DFT results

r2SCAN predicts that RbAuC2 in P4/mmm, no. 123 has a calculated bandgap of 2.23 eV.

PBEsol predicts that the (11-20) SrMg2Rh surface in R3m, no. 160 (film thickness 9.2 Å) has a work function of 3.25 eV.

DD-PBE0 gives a neutral Y vacancy in YAgS2 in P-421m (32-atom cell) a calculated maximum bandgap in the neighbourhood of the Fermi energy of 1.928 eV, a calculated energy separation between the highest filled and lowest empty states of 0.000 eV and a highest spin magnetic moment among all atomic sites of 0.173 Bohr magnetons.

r²SCAN+D3(BJ)-ATM gives a V_La× center (site 2 of 3) in La6OsI10 in P-1, no. 2 (calculated in a cell of 34 atoms) a total spin magnetic moment of the cell of 1 Bohr magnetons and a highest spin magnetic moment among all atomic sites of 0.073 Bohr magnetons.

PBEsol gives a V_F× center (site 1 of 3) in monoclinic sodium hexafluoroferrate (pure-element reservoirs, 40-atom supercell) an E_f of 3.89 eV.

r²SCAN+D3(BJ) predicts that a free-standing 2D crystal of LaFI2 in P6_3/mmc, no. 194 (1 ML) has a cleavage energy Ecl of 0.20 J/m2.

HSE06 predicts that Li substituting for Pd (next to 7 Ga, 1 Hf and 6 Pd) in HfPd3Ga2 in P-3m1 (1 in 18) has a DOS near EF (about ±0.4 eV) of 0.346 states/eV per atom.

r2SCAN predicts that Fe2CoPt in I-4m2 has a volume of 12.7 Å3/atom.

PBEsol predicts that ordered In0.8Ga0.2As in I-4, no. 82 has a frequency of the lowest Γ-point optical mode (negative values denote imaginary frequencies) of 60.12 cm-1.

r2SCAN predicts that a V_W× center (site 3 of 6) in TiTaW14 in Cmmm, no. 65 (calculated in a cell of 32 atoms) has a mean outward displacement of first-shell atoms from the defect site of -0.045 angstrom and a maximum atomic displacement in the host lattice of 0.066 angstrom.

HSE06 predicts that the (100) TiPt3 surface in I4/mmm, no. 139 (film thickness 3.9 Å) has a calculated bandgap of 0.00 eV.

PBEsol gives the (100) SrCaHgAs2 surface in Cmc2_1, no. 36 (film thickness 8.7 Å) an electron affinity of 3.47 eV.

LDA+SOC predicts that a free-standing 2D crystal of Hf3S3Se2Te in R3, no. 146 (2-layer-thick film) has a calculated Eg (direct) of 0.903 eV.

r2SCAN gives the (100) Sr2In2O5 surface in C2/m, no. 12 (film thickness 19.2 Å) an electron affinity of 2.23 eV.

HSE06 predicts that the (001) Ca4Mg surface in P-42_1c, no. 114 (film thickness 11.5 Å) (remark: doubtful: it includes the strain energy of another functional's geometry) has a surface energy per unit area of 0.57 J/m2.

r2SCAN predicts that a thin (0001)-oriented layer of Mg4PdZn2 (approximately 7 Å thick, indexed in the ordered unit cell, with Li on the outermost Mg sites) has a work function of 3.09 eV.